Q: What does r2SCAN meta-GGA give for BaPtSi3 (100) [No. 107]?
A: The surface formation energy is 0.8 J/m2.

Task: estimate the Boltzmann equation in PET-MAD, on a structure that the potential relaxed and DFT didn't result for YReB2 [No. 62] (temperature: 300) (remark: without scattering by electrons; metallic, and in good metals electrons carry most of the heat; the lattice part leaves out scattering by electrons, so may be too high).
Answer: MLIP-BTE κl ∥ b at 300 K 22.14 W/(m K) and κph ∥ c (300 K, BTE, ML potential) 21.76 W/(m K)

Task: estimate the Boltzmann equation in PBEsol result for Ag2ZnSiTe4 [No. 82] (temperature: 300).
Answer: isotropic average of κph at T = 300 K from the Peierls-Boltzmann equation at the PBEsol level 1.69 W/(m K), lattice thermal conductivity along the least conductive direction at 300 K (BTE, PBEsol) 1.62 W/(m K), max/min anisotropy ratio of κ_lat at 300 K from Boltzmann transport calculations using the PBEsol functional 1.07, average fractional linewidth Γ/ω at T = 300 K from the phonon BTE with PBEsol force constants 3.35 % and κC/(κP + κC) at T = 300 K (PBEsol phonon BTE) 5.03 %

Q: What does r2SCAN meta-GGA give for Na3In2Hf4N8F (0001) [No. 166]?
A: The E_vac − EF is 1.9 eV.

Q: What does strained cells' stresses (r2SCAN) give for ZnPbP8 [No. 129] (temperature: 600, bands: hse06, carriers: holes, doping: 19)?
A: The longitudinal elastic modulus (AMSET input) is 67 GPa.

Task: estimate the at 0 K, r2SCAN result for KGeNbO5 [No. 33].
Answer: largest clamped electro-optic coefficient 24.92 pm/V, clamped (n³r)_max 174.0 pm/V and maximum ratio of clamped n³r to the dielectric constant in the field direction 7.24 pm/V

Task: estimate the r2SCAN meta-GGA result for CeCmO4 [No. 141].
Answer: volume per atom 13 Å³ per atom

Q: What does r2SCAN meta-GGA give for Ag2GaAlSe4 [No. 82]?
A: The net magnetization is 0.0 μB/atom.